DFT results

At the r²SCAN level, CaRh3P2 (C2/m) shows a formation energy of -1.0 eV/atom.